According to transition-state theory on optB88-vdW//r2SCAN+rVV10, the reaction O-H* + Ru(EtCp)(NC4H4) → O-Ru(EtCp)* + pyrrole (Ru(EtCp)(NC4H4) = (ethylcyclopentadienyl)(pyrrolyl)ruthenium) at a full inhibitor layer of (dimethylamino)trimethylsilane (bound by SiMe3(NMe2) + H* → SiC3H9* + C2H7N; 2.8 per nm²) on amorphous SiO$_2$ surface with an OH density of 4.1 nm⁻² (10 Pa gas pressure, 1.45 nm² cell) (remark: not checked against measurements; one patch of a glass that a learned potential made; the slab has a lower form; with estimated vibrations) has a log10 of the net turnover frequency in s⁻¹ at 150 °C, neglecting competing reactions of -7.4, a log10 of the net turnover frequency in s⁻¹ at 250 °C, neglecting competing reactions of -5.3 and a log10 of the net turnover frequency in s⁻¹ at 350 °C, neglecting competing reactions of -3.9.
At the transition-state theory on r2SCAN+rVV10 level, the reaction O-H* + HfCl4 → O-HfCl3* + HCl at a full inhibitor layer of butanethiol (bound by BuSH + NH2* → C4H9S* + NH3; 3.8 per nm²) on aminated monoclinic HfO2(001), with 3.8 bridging NH2 and 3.8 bridging OH per nm² (1.06 nm² cell, gas at 10 Pa) (remark: not checked against measurements; from a constrained structure, not a true saddle; other bonds change too; the slab has a lower form; the top is only an upper limit; the top may be a constrained point on the way into the layer; with estimated vibrations) shows a log10 of the net turnover frequency in s⁻¹ at 150 °C, neglecting competing reactions of -3.9, a log10 of the net turnover frequency in s⁻¹ at 250 °C, neglecting competing reactions of -3.3 and a log10 of the net turnover frequency in s⁻¹ at 350 °C, neglecting competing reactions of -2.9.
At the transition-state theory on rev-vdW-DF2//r2SCAN+rVV10 level, the reaction Hf(NMe2)4 → Hf(NMe2)3* + NMe2* (Hf(NMe2)4 = tetrakis(dimethylamido)hafnium) at a full inhibitor layer of pentanenitrile (bound by BuCN → C5H8N* + ½ H2; 2.7 per nm²) on bare tungsten(110) (10 Pa gas pressure, 1.48 nm² cell) (remark: not checked against measurements; the product can fall back, so it assumes a further step that takes 1 s; with estimated vibrations) shows a log10 of the net turnover frequency in s⁻¹ at 150 °C, neglecting competing reactions of -26.1, a log10 of the net turnover frequency in s⁻¹ at 250 °C, neglecting competing reactions of -24.9 and a log10 of the net turnover frequency in s⁻¹ at 350 °C, neglecting competing reactions of -24.0.